r²SCAN predicts that PaVO5 (Pbcm) has an enthalpy of formation of -3.20 eV/atom. r2SCAN+rVV10 gives BaZn2As2 (barium zinc arsenide) (#164) an enthalpy of formation of -0.80 eV/atom. r2SCAN+rVV10 predicts that CdS (P63/mmc) has an enthalpy of formation of -0.72 eV/atom. When CdS (greenockite, P63mc) is measured, the formation enthalpy is -149.6 kJ/mol (298.15 K). r2SCAN+D4 gives Bi2OS2 (#129) an enthalpy of formation of -0.78 eV/atom. r²SCAN gives SnB2O4 (#60) an enthalpy of formation of -2.19 eV/atom. r2SCAN+U gives CaMn2P4O14 (#1) an enthalpy of formation of -2.52 eV/atom. r²SCAN predicts that Na3Al(HPO4)(PO4)(OH) (C2/m) has an enthalpy of formation of -2.36 eV/atom. PBEsol predicts that TlCO3 (#63) has an enthalpy of formation of -1.08 eV/atom. r²SCAN gives Ta2SiO7 (#15) an enthalpy of formation of -3.03 eV/atom. r²SCAN predicts that Cu9Nb8O24 (copper niobium oxide) (#12) has an enthalpy of formation of -2.07 eV/atom. rev-vdW-DF2 predicts that W2Te3 (tungsten telluride) (#12) has an enthalpy of formation of 0.03 eV/atom. r2SCAN+rVV10 predicts that HgAl2S4 (mercury aluminum sulfide) (#112) has an enthalpy of formation of -0.96 eV/atom. r2SCAN+rVV10 gives InNaGeSe4 (#4) an enthalpy of formation of -0.67 eV/atom. r2SCAN+rVV10 predicts that Ga3AsSe3 (#25) has an enthalpy of formation of -0.61 eV/atom. r²SCAN predicts that Mo4Zn2LiRb3O16 (#122) has an enthalpy of formation of -2.17 eV/atom. r²SCAN gives Ta2MoC3 (tantalum molybdenum carbide) (#71) an enthalpy of formation of -0.41 eV/atom.